AgZn2AlTe4 (space group I-42m), temperature: 900, bands: hse06, carriers: electrons, doping: 19 by AMSET without the carriers' screening of phonons (r²SCAN's bands fitted to HSE06's, with spin-orbit coupling) -> relative contribution of polar optical phonons to electron scattering in the pure crystal at 900 K 91 %, polar optical phonon scattering rate of electrons in the pure crystal at 900 K 76.5 per ps, electrical conductivity σ calculated with AMSET for 10¹⁹ cm⁻³ electron doping at 900 K 144 S/cm, n-type Seebeck coefficient S (10¹⁹ cm⁻³, 900 K, AMSET) -209 μV K⁻¹
K2InAlSn4 (space group Cc), temperature: 900, bands: hse06, carriers: electrons, doping: 19 by AMSET without the carriers' screening of phonons (r²SCAN's bands fitted to HSE06's, with spin-orbit coupling) -> relative contribution of polar optical phonons to electron scattering in the pure crystal at 900 K 87 %, polar optical phonon scattering rate of electrons in the pure crystal at 900 K 42.9 per ps, electrical conductivity σ calculated with AMSET for 10¹⁹ cm⁻³ electron doping at 900 K 85 S/cm, n-type Seebeck coefficient S (10¹⁹ cm⁻³, 900 K, AMSET) -433 μV K⁻¹
Ag2AuSn5P6 (space group Cm) by AMSET without the carriers' screening of phonons (r²SCAN's bands fitted to HSE06's, with spin-orbit coupling) -> relative contribution of polar optical phonons to electron scattering in the pure crystal at 900 K 92 %, AMSET n-type PF_best/PF_worst at 900 K and the optimal doping for the best axis 1.2, maximum n-type power factor along the best axis at 900 K (AMSET) 40.5 μW/(cm K²), electrical conductivity σ calculated with AMSET for 10¹⁹ cm⁻³ electron doping at 900 K 126 S/cm, AMSET-calculated mobility at 900 K for an electron concentration of 10¹⁹ cm⁻³ 78 cm² V⁻¹ s⁻¹
Cd2Te3O8 (space group P1) by AMSET without the carriers' screening of phonons (r²SCAN's bands fitted to HSE06's, with spin-orbit coupling) -> relative contribution of polar optical phonons to electron scattering in the pure crystal at 900 K 96 %, AMSET n-type PF_best/PF_worst at 900 K and the optimal doping for the best axis 4.5, maximum n-type power factor along the best axis at 900 K (AMSET) 3.1 μW/(cm K²), electrical conductivity σ calculated with AMSET for 10¹⁹ cm⁻³ electron doping at 900 K 1 S/cm, AMSET-calculated mobility at 900 K for an electron concentration of 10¹⁹ cm⁻³ 1 cm² V⁻¹ s⁻¹
In16O17 (space group Amm2) by AMSET without the carriers' screening of phonons (r²SCAN's bands fitted to HSE06's, with spin-orbit coupling) -> relative contribution of polar optical phonons to electron scattering in the pure crystal at 900 K 97 %, AMSET n-type PF_best/PF_worst at 900 K and the optimal doping for the best axis 47.2, maximum n-type power factor along the best axis at 900 K (AMSET) 2.6 μW/(cm K²), electrical conductivity σ calculated with AMSET for 10¹⁹ cm⁻³ electron doping at 900 K 21 S/cm, AMSET-calculated mobility at 900 K for an electron concentration of 10¹⁹ cm⁻³ 13 cm² V⁻¹ s⁻¹
CsSn3Sb3 (space group Pnma), temperature: 900, bands: hse06, carriers: electrons, doping: 19 by AMSET without the carriers' screening of phonons (r²SCAN's bands fitted to HSE06's, with spin-orbit coupling) -> relative contribution of polar optical phonons to electron scattering in the pure crystal at 900 K 77 %, polar optical phonon scattering rate of electrons in the pure crystal at 900 K 106.9 per ps, n-type Seebeck coefficient S (10¹⁹ cm⁻³, 900 K, AMSET) -447 μV K⁻¹
Au3NbTe4 (space group Fmm2) by AMSET without the carriers' screening of phonons (r²SCAN's bands fitted to HSE06's, with spin-orbit coupling) -> relative contribution of polar optical phonons to electron scattering in the pure crystal at 900 K 86 %, AMSET n-type PF_best/PF_worst at 900 K and the optimal doping for the best axis 4.0, maximum n-type power factor along the best axis at 900 K (AMSET) 32.4 μW/(cm K²), electrical conductivity σ calculated with AMSET for 10¹⁹ cm⁻³ electron doping at 900 K 45 S/cm, AMSET-calculated mobility at 900 K for an electron concentration of 10¹⁹ cm⁻³ 28 cm² V⁻¹ s⁻¹
delafossite CuInO2 (space group R-3m) by AMSET without the carriers' screening of phonons (r²SCAN's bands fitted to HSE06's, with spin-orbit coupling) -> relative contribution of polar optical phonons to electron scattering in the pure crystal at 900 K 95 %, AMSET n-type PF_best/PF_worst at 900 K and the optimal doping for the best axis 1.3, maximum n-type power factor along the best axis at 900 K (AMSET) 5.5 μW/(cm K²), electrical conductivity σ calculated with AMSET for 10¹⁹ cm⁻³ electron doping at 900 K 22 S/cm, AMSET-calculated mobility at 900 K for an electron concentration of 10¹⁹ cm⁻³ 14 cm² V⁻¹ s⁻¹
ordered Cd0.125Zn0.875Se (space group F-43m) by AMSET without the carriers' screening of phonons (r²SCAN's bands fitted to HSE06's, with spin-orbit coupling) -> relative contribution of polar optical phonons to electron scattering in the pure crystal at 900 K 96 %, AMSET n-type PF_best/PF_worst at 900 K and the optimal doping for the best axis 1.0, maximum n-type power factor along the best axis at 900 K (AMSET) 5.0 μW/(cm K²), electrical conductivity σ calculated with AMSET for 10¹⁹ cm⁻³ electron doping at 900 K 119 S/cm, AMSET-calculated mobility at 900 K for an electron concentration of 10¹⁹ cm⁻³ 74 cm² V⁻¹ s⁻¹
AlSb (space group P63mc) by AMSET without the carriers' screening of phonons (r²SCAN's bands fitted to HSE06's, with spin-orbit coupling) -> relative contribution of polar optical phonons to electron scattering in the pure crystal at 900 K 64 %, AMSET n-type PF_best/PF_worst at 900 K and the optimal doping for the best axis 2.7, maximum n-type power factor along the best axis at 900 K (AMSET) 150.2 μW/(cm K²), electrical conductivity σ calculated with AMSET for 10¹⁹ cm⁻³ electron doping at 900 K 105 S/cm, AMSET-calculated mobility at 900 K for an electron concentration of 10¹⁹ cm⁻³ 66 cm² V⁻¹ s⁻¹
Pt3SnO8 (space group P21/c), temperature: 900, bands: hse06, carriers: electrons, doping: 19 by AMSET without the carriers' screening of phonons (r²SCAN's bands fitted to HSE06's, with spin-orbit coupling) -> relative contribution of polar optical phonons to electron scattering in the pure crystal at 900 K 66 %, polar optical phonon scattering rate of electrons in the pure crystal at 900 K 202.9 per ps, electrical conductivity σ calculated with AMSET for 10¹⁹ cm⁻³ electron doping at 900 K 5 S/cm, n-type Seebeck coefficient S (10¹⁹ cm⁻³, 900 K, AMSET) -630 μV K⁻¹
Ag2AlBO4 (space group I-4) by AMSET without the carriers' screening of phonons (r²SCAN's bands fitted to HSE06's, with spin-orbit coupling) -> relative contribution of polar optical phonons to electron scattering in the pure crystal at 900 K 98 %, AMSET n-type PF_best/PF_worst at 900 K and the optimal doping for the best axis 1.2, maximum n-type power factor along the best axis at 900 K (AMSET) 3.1 μW/(cm K²), electrical conductivity σ calculated with AMSET for 10¹⁹ cm⁻³ electron doping at 900 K 14 S/cm, AMSET-calculated mobility at 900 K for an electron concentration of 10¹⁹ cm⁻³ 9 cm² V⁻¹ s⁻¹